{"formula": "SF4 adsorbed on α-cristobalite SiO2(101) with 4.9 single silanols per nm²", "case": "coverage 0.61 per nm², intact", "xc": "rev-vdW-DF2//r2SCAN+rVV10", "remark": "the same calculation in r2SCAN+rVV10 missed its lab check", "adsorbate binding energy Eb (more negative = stronger binding) [eV]": -0.47}